r2SCAN+rVV10 run on CaAg2SnS4 [I-42m] finished: in-plane (ab) hole effective mass = 1.1 m₀, hole effective mass along c = 0.82 m₀
r2SCAN+rVV10 shifted to the HSE06 gap run on monoclinic Tl2RaBr8 [C2/m] finished: calculated blueshift of the absorption onset from the bandgap = 0.06 eV, direct-transition absorption onset at α = 10 × 10⁴ cm⁻¹ = 2.96 eV, direct optical absorption coefficient α at λ = 589 nm = 0.00 per μm, ideal solar conversion efficiency of a 0.5 micron thick PV cell without phonon-assisted absorption = 12.1 %
DFT (r2SCAN) run on rhombohedral MoGa5 [R-3c] finished: modulus of rigidity = 61.2 GPa, E = 155 GPa, Poisson's ratio σ = 0.26, theoretical density = 7.80 g/cm³, B = 103 GPa, universal anisotropy index A^U = 0.45
DFT (r2SCAN) run on monoclinic Sc3FeGe3 [C2/m] finished: avg. Bader charge (Sc) = 1.50 e, avg. Bader charge (Fe) = -0.29 e, avg. Bader charge (Ge) = -1.41 e
DFT (r2SCAN) run on orthorhombic CaNi2Zn10 [Fmmm] finished: mean Bader basin volume V_Bader of Ca = 13.1 Å³, mean Bader basin volume V_Bader of Ni = 13.4 Å³, mean Bader basin volume V_Bader of Zn = 15.0 Å³
DFT (r2SCAN) run on InGa3O6 [Cm] finished: n(Ga 4p) per atom summed over filled states = 0.7, occupied Ga 4p band center relative to the valence band maximum = -3.51 eV, n(O 2p) per atom summed over filled states = 4.9, occupied O 2p band center relative to the valence band maximum = -2.38 eV
DFT (r2SCAN) run on orthorhombic CuRuF5 [Imm2] finished: calculated bandgap = 0.0 eV
DFT (r2SCAN) run on orthorhombic BaPd2In5 [Immm] finished: unscreened Drude plasma energy = 4.58 eV, minimum principal-axis bare plasma energy ħω_p,min = 3.95 eV, energy of the lowest plasmon mode = 11.12 eV, negative of the ratio of the real to the imaginary part of the permittivity at 633 nm = 0.66, solar absorptance of an opaque sample = 33 %, visible light transmittance of a 10 nm film = 26 %